Calculated properties

At the ωB97M-V//ωB97X-D3(BJ) level, gaseous Ir(EtCp)(CO)2 (name: dicarbonyl(ethylcyclopentadienyl)iridium) shows a C 2p AO contribution to the ionized MO (vertical ionization) of 57 %, an Ir 5d AO contribution to the ionized MO (vertical ionization) of 25 %, an O 2p AO contribution to the ionized MO (vertical ionization) of 13 % and a root-mean-square radius of the orbital emptied on vertical ionisation of 2.2 Å.

At the B2GP-PLYP-D3(BJ)//ωB97X-D3(BJ) level, the gas-phase dissociative electron attachment e⁻ + SiH(NCO) → Si(NCO)⁻ + H (remark: not checked against measurements) shows a thermochemical threshold at 0 K of 1.80 eV.

At the optB88-vdW//rev-vdW-DF2 level, the elementary step NH2* → NH* + H* on NH-precovered Rh(111) (7.9 NH/nm²) (1.01 nm² cell) (remark: the same calculation in rev-vdW-DF2 missed its lab check on clean surfaces' barriers; the layer rearranges into a higher form than its reference, and a lower one may exist; the barrier may be too high, as the path starts above the reactants' lowest state) shows an E_TS − E_IS, with the adsorbed reactant as initial state of 1.53 eV.

At the r2SCAN-D4//ωB97X-D3(BJ) level, the gas-phase dissociative ionization e⁻ + Ru(CO)4(thf) → Ru(CO)4 + THF⁺ + 2 e⁻ (thf: tetrahydrofuran) (remark: not checked against measurements) shows a thermochemical threshold at 0 K of 9.62 eV.

According to PBEsol ΔSCF on HSE06 geometries, a Si atom (bonded to 3 Si at 2.35 to 2.42 Å; 0.0 Å from the defect's centre; 0.4 Å into the Si from the Si/SiO2 interface at the channel's lower face) at a Si dangling bond (backed by three Si) (charge -1; 0.4 Å into the Si from the Si/SiO2 interface at the channel's lower face) in a stack of Hf0.5Zr0.5O2/SiO2 (IL)/Si(001) (remark: atoms' shifts narrowly missed their lab check; one small model of the interface; the frozen core made Si's shifts 12% too large in test molecules) has a Si 2p core-level binding-energy shift ΔE_B from the average peak position inside the pristine silicon of -1.17 eV, an initial-state (IS) core-level shift ΔE_IS of Si 2p, with the mean binding energy inside the defect-free silicon taken as zero of -1.12 eV and a ΔBE(Si 2p), final-state term, w.r.t. mean line inside defect-free Si of -0.05 eV.

According to B3LYP-D4/C-PCM, the aqueous cleavage of the Si-O bond of Si(CH3)2(OSi(CH3)3)-OSi(CH3)3 by OH⁻ (3 further explicit waters, etchant at 1 mol/L, associative path) (remark: this method missed its lab check) has a free energy rise between the two structures that determine the ωB97M-V barrier (25 °C) of 108.9 kJ mol⁻¹.

According to r2SCAN + defect scattering theory, the N interstitial in AlRe2 (space group I4/mmm) (remark: not checked against measurements) has a Tr(Δρ_0)/(3c) (c → 0) of 15.6 μΩ cm per at.%, an a-axis residual resistivity per atomic percent in the dilute limit of 13.8 μΩ cm per at.% and a c-axis residual resistivity per atomic percent in the dilute limit of 19.2 μΩ cm per at.%.

At the DD-PBE0 on r2SCAN geometries level, an extra Mg atom in amorphous sp²-bonded BN (charge +2, Fermi level at mid-gap, mean over cells' lowest sites) (remark: not checked against measurements; the glass is a bond-switching model; the glass settled further in some cells) shows a solution energy (atomic Mg reference) of -1.95 eV.

According to r2SCAN, a Zn atom (bonded to 5 O at 1.92 to 2.37 Å) in amorphous indium gallium zinc oxide with an atomic ratio of In:Ga:Zn = 1:2:1 (defect-free, quenched sample 3) (remark: such values missed their lab check; a learned potential made the glass) has a ⁶⁷Zn NMR quadrupolar coupling parameter C_Q of -18.4 MHz and a quadrupolar asymmetry of 0.76.

According to PBEsol on r2SCAN geometries, a Fe atom occupying a Sc lattice site in ScAl3 (space group Pm-3m) (remark: not checked against measurements) has a solution energy of Fe relative to bulk Fe and bulk Sc of 2.47 eV.

At the B2GP-PLYP-D3(BJ)//ωB97X-D3(BJ) level, fragmentation of a free CaBr molecule into Ca⁺ + Br⁻ by inelastic electron scattering (remark: not checked against measurements) shows a thermochemical threshold at 0 K of 6.34 eV.

According to PBEsol, randomly placed Al vacancies in PdAl (space group P213) (6.2 per 100 lattice sites, or 12% of the Al sites) has a density of states at the Fermi level of 0.37 states/(eV atom).